Calculated properties

Q: What does spin-polarised G0W0 from r2SCAN (with PBEsol+U's spin-orbit coupling added) give for LaFeO3 perovskite (Pnma) (start: r²SCAN)?
A: The QP gap E_g (G0W0/r2SCAN, with spin-orbit interaction) is 2.83 eV, the splitting between majority- and minority-spin CBMs in r²SCAN-based G0W0 with spin-orbit interaction is 0.00 eV and the E(lowest empty d) − E_CBM (G₀W₀/r²SCAN + SOC) is 0.00 eV.

Task: estimate the spin-polarised G0W0 from r2SCAN (with PBEsol+U's spin-orbit coupling added) result for Mn3Ga2O8 (C2/m) (start: r²SCAN).
Answer: QP gap E_g (G0W0/r2SCAN, with spin-orbit interaction) 2.69 eV, splitting between majority- and minority-spin CBMs in r²SCAN-based G0W0 with spin-orbit interaction 0.00 eV and E(lowest empty d) − E_CBM (G₀W₀/r²SCAN + SOC) 0.00 eV